Simulation summary

| Compound | Case | Functional | Remark | Result |
|---|---|---|---|---|
| amorphous InGaZnO4 with a low mass density of 5.24 g cm⁻³ | O atom (bonded to 3 Ga and 1 Zn at 1.84 to 2.27 Å), pristine, quenched model 6 | DFT-r2SCAN | such values missed their lab check; a learned potential made the glass | electric quadrupole coupling constant C_Q of the O-17 nucleus -2.51 MHz; η_Q 0.28 |
| a-InZnO (In:Zn = 1:1) | O atom (bonded to 3 In and 1 Zn; 3.00 Å from the defect) at an O vacancy holding two H (charge 0; as two H on metals; the missing O was bonded to 3 In and 1 Zn; nearest metals Zn at 1.9 Å, In at 2.1 Å, In at 2.2 Å, In at 2.7 Å and Zn at 3.2 Å) | DFT-r2SCAN | such values missed their lab check; a learned potential made the glass | electric quadrupole coupling constant C_Q of the O-17 nucleus -2.78 MHz; η_Q 0.51 |
| a-GaZnO (Ga:Zn = 1:5) | O atom (of a hydroxyl; neighbours Zn at 1.97 Å (which has 4 O), Zn at 2.05 Å (4 O), Zn at 2.06 Å (4 O); H at 0.980 Å; 0.98 Å from the defect) at interstitial H (charge -1; as a hydroxyl; nearest metals Zn at 2.5 Å, Zn at 2.6 Å, Zn at 2.7 Å, Zn at 3.0 Å and Zn at 3.0 Å) | HSE06 on r2SCAN geometries | such values missed their lab check; a learned potential made the glass; it may ionize in a larger cell; metals trap two of the electrons, and in HSE06 such forms are almost never as stable as charge +1 | electric quadrupole coupling constant C_Q of the O-17 nucleus -5.63 MHz; η_Q 0.29 |
| amorphous In-Ga oxide (In:Ga = 1:5) | O atom (bonded to 3 Ga; 3.43 Å from the defect) at interstitial H (charge -1; as H on metal; nearest metals Ga at 1.6 Å, Ga at 2.6 Å, Ga at 3.1 Å, Ga at 3.2 Å and Ga at 3.3 Å) | HSE06 on r2SCAN geometries | such values missed their lab check; a learned potential made the glass; usually not the lowest form at this charge | electric quadrupole coupling constant C_Q of the O-17 nucleus -5.63 MHz |
| In2O3 in the amorphous phase | O atom (bonded to 4 In; 3.85 Å from the defect) at an O vacancy holding one H (charge +1; as H on metal; the missing O was bonded to 4 In; nearest metals In at 2.0 Å, In at 2.1 Å, In at 2.4 Å, In at 2.4 Å and In at 3.7 Å) | LAK on r2SCAN geometries | such values missed their lab check; a learned potential made the glass; the sign means little, as η is near 1 | electric quadrupole coupling constant C_Q of the O-17 nucleus 1.38 MHz |
| amorphous In-Ga oxide (In:Ga = 3:1) | O atom (bonded to 2 In and 1 Ga at 1.84 to 2.11 Å), defect-free, quenched sample 4 | r2SCAN with semicore states | such values missed their lab check; a learned potential made the glass | electric quadrupole coupling constant C_Q of the O-17 nucleus 4.64 MHz |
| amorphous In-Ga-Zn oxide (In:Ga:Zn = 1:2:1) | O atom (bonded to 2 In and 1 Ga; 3.76 Å from the defect) at an O vacancy holding one H (charge +1; as H on metal; the missing O was bonded to 1 In, 1 Ga and 1 Zn; nearest metals Ga at 1.8 Å, In at 2.1 Å, Zn at 2.5 Å, Ga at 2.8 Å and Zn at 3.4 Å) | HSE06 on r2SCAN geometries | such values missed their lab check; a learned potential made the glass | electric quadrupole coupling constant C_Q of the O-17 nucleus 5.78 MHz |
| a-In–Ga–Zn–O with cation ratio In:Ga:Zn = 2:1:1 | O atom (bonded to 3 In and 1 Zn; to 2 In and 1 Zn without the defect; 3.43 Å from the defect) at an O vacancy holding one H (charge +1; as H on metal; the missing O was bonded to 1 Ga and 2 Zn; nearest metals Ga at 1.9 Å, Zn at 2.0 Å, Zn at 2.8 Å, Zn at 3.0 Å and Zn at 3.3 Å) | LAK on r2SCAN geometries | such values missed their lab check; a learned potential made the glass | electric quadrupole coupling constant C_Q of the O-17 nucleus -1.36 MHz |